DFT results

At the PET-OMat-S (machine-learned potential) level, Ti₂PdCu₂Zn₂ in R-3m, No. 166 shows a lowest optical phonon at the zone centre (negative if imaginary) of 95.80 cm⁻¹. At the r2SCAN level, Zr substituting for Ti in ScTiNi4Al2 in P4/mmm (1 in 4) shows a lattice constant a of 4.212 Å, a lattice constant c of 5.971 Å, a mean distance from the doped site to its 8 nearest neighbours of 2.610 Å and a change in volume per atom of 1.607 %.